DFT results

compound	space group	system	theory	remark	result
Sc2SeS	P63/mmc	-	HSE03	-	near-Fermi-level density of states (DOS, window half-width ≈ 0.4 eV) 0.322 states/eV per atom
U3RuRh2Sn3	P-6	-	DFT-PBEsol	-	near-Fermi-level density of states (DOS, window half-width ≈ 0.4 eV) 1.868 states/eV per atom; spin polarization ratio near the Fermi energy 75.16 %; highest spin magnetic moment among all atomic sites 1.726 Bohr magnetons; mixing energy relative to URuSn and URhSn in the P31m structure -9.989 meV/atom
Mo5Ge3	C2/c, no. 15	Zn substituting for Ge (next to 10 Mo), 1 out of 12	DFT (LDA)	-	near-Fermi-level density of states (DOS, window half-width ≈ 0.4 eV) 0.613 states/eV per atom
ZnCuAgGeTe4	I-4, no. 82	Pb substituting for Ag, 1 out of 4	DFT-HSE06	-	near-Fermi-level density of states (DOS, window half-width ≈ 0.4 eV) 0.182 states/eV per atom
Ba3Au8Sn3	P-1	As substituting for Sn (5-fold site), 1 in 6	HISS	-	near-Fermi-level density of states (DOS, window half-width ≈ 0.4 eV) 0.338 states/eV per atom
Ga2PtHf2	C2/m, no. 12	-	DFT-HSE06	-	near-Fermi-level density of states (DOS, window half-width ≈ 0.4 eV) 0.497 states/eV per atom
Sr6Ru3O14	P3	Ir substituting for Ru (site 2 of 3), 1 in 6	BLYP	not the ground state	near-Fermi-level density of states (DOS, window half-width ≈ 0.4 eV) 0.381 states/eV per atom; spin polarization ratio near the Fermi energy -13.89 %; net μ_spin per cell 10.64 Bohr magnetons; highest spin magnetic moment among all atomic sites 1.762 Bohr magnetons
Nb8N	P42/mnm	S substituting for N, 1 in 4	DFT-PBEsol	-	near-Fermi-level density of states (DOS, window half-width ≈ 0.4 eV) 0.841 states/eV per atom
Mn4AuC2As	P-6m2	-	HISS	-	near-Fermi-level density of states (DOS, window half-width ≈ 0.4 eV) 0.348 states/eV per atom; spin polarization ratio near the Fermi energy -12.00 %; highest spin magnetic moment among all atomic sites 3.386 Bohr magnetons
Pd2TeSe6	P-31m	-	DFT-r2SCAN	-	near-Fermi-level density of states (DOS, window half-width ≈ 0.4 eV) 0.462 states/eV per atom
Zr2HfNaO6	Cm, no. 8	-	GAM	-	near-Fermi-level density of states (DOS, window half-width ≈ 0.4 eV) 0.335 states/eV per atom
Ga4Pd3PtCa2	C222, no. 21	-	DFT-HSE06	-	near-Fermi-level density of states (DOS, window half-width ≈ 0.4 eV) 0.369 states/eV per atom
Ag9In2Ga	P4/mmm	-	DFT (LDA)	-	near-Fermi-level density of states (DOS, window half-width ≈ 0.4 eV) 0.325 states/eV per atom
In2La6NF	Fm-3m, no. 225	Ge substituting for In, 1 out of 8	DFT-PBEsol	-	near-Fermi-level density of states (DOS, window half-width ≈ 0.4 eV) 0.740 states/eV per atom
Sn7CdO8	P4mm, no. 99	Au substituting for Sn (site 1 of 7), 1 out of 14	HISS	doubtful: the cells may differ in a second way, such as a distortion that only some of them made, so their differences needn't come from the stated change	near-Fermi-level density of states (DOS, window half-width ≈ 0.4 eV) 0.062 states/eV per atom
Tl2Pd3SeS	R3m, no. 160	-	DFT-HSE06	-	near-Fermi-level density of states (DOS, window half-width ≈ 0.4 eV) 0.402 states/eV per atom; Voigt–Reuss–Hill shear modulus 10.46 GPa; Hill Young's modulus EH 29.53 GPa; highest Γ-point phonon frequency of the simulation cell 334.9 cm^-1; mixing energy relative to Pd3Tl2Se2 and Pd3Tl2S2 in the R-3m structure 1.908 meV/atom; ν_VRH 0.411
HfCu2	I4/mmm	Nb substituting for Hf, 1 in 9	DFT-r2SCAN	-	near-Fermi-level density of states (DOS, window half-width ≈ 0.4 eV) 0.422 states/eV per atom
AlIrMo4Nb2	Pm, no. 6	-	DFT (LDA)	-	near-Fermi-level density of states (DOS, window half-width ≈ 0.4 eV) 0.992 states/eV per atom
D019 InNi3	-	Ag substituting for In, 1 out of 6	DFT-r2SCAN	-	near-Fermi-level density of states (DOS, window half-width ≈ 0.4 eV) 0.879 states/eV per atom; spin polarization ratio near the Fermi energy -50.73 %; highest spin magnetic moment among all atomic sites 0.414 Bohr magnetons
CaPtPb2O6	Cmmm	neutral Ca-on-Pb antisite, 30-atom cell	DFT-PBEsol	-	near-Fermi-level density of states (DOS, window half-width ≈ 0.4 eV) 0.481 states/eV per atom
HfZr3O	R-3m	N substituting for O, 1 in 7	r2SCAN+D3(BJ)	-	near-Fermi-level density of states (DOS, window half-width ≈ 0.4 eV) 0.738 states/eV per atom
Zr2HfCo6Si6	I4/mmm, no. 139	-	r2SCAN+rVV10	-	near-Fermi-level density of states (DOS, window half-width ≈ 0.4 eV) 0.478 states/eV per atom
Co8NbTi3	Cm, no. 8	Zr substituting for Ti (next to 12 Co and 4 Ti), 1 out of 9	r2SCAN+SOC	-	near-Fermi-level density of states (DOS, window half-width ≈ 0.4 eV) 1.327 states/eV per atom
CuAgBa2	P-1, no. 2	neutral Ba vacancy (7-fold site), 32 atoms per supercell	DFT-PBEsol	-	near-Fermi-level density of states (DOS, window half-width ≈ 0.4 eV) 0.729 states/eV per atom